compound & space group & system & functional & remark & result \\
\hline
monoclinic HfO2 & P21/c & Zr migration by the vacancy mechanism, path: the lowest for long-range travel along one line, on Hf's site, paired with a vacancy of Hf, charge -4 & HSE06 & a rival form or path lies close; not checked against measurements & migration volume (positive if pressure raises the barrier) -1.3 Å³; slope of the migration barrier with tensile biaxial strain in the (001) plane -23 meV/%; slope of the migration barrier with tensile strain under uniaxial stress along [100] -35 meV/% \\
OH-terminated amorphous SiO$_2$ (4.1 OH nm⁻²) & - & O atom (in CH2O; bonded to C, and to Si of the surface) of reacted HCHO (inserted into a surface Si-O bond), coverage 0.69 × 10¹⁴ cm⁻² & r²SCAN on r²SCAN+rVV10 geometries & one small patch, and a learned potential made the glass; the surface is metastable, as it has a lower form; other products may be lower & Bader charge of O (ground state) -1.40 e; Bader charge of O (with the core hole, counting its charge) -0.79 e; adsorbate's gain of Bader electrons with the core hole (which overstates the charge transfer) 0.28 \\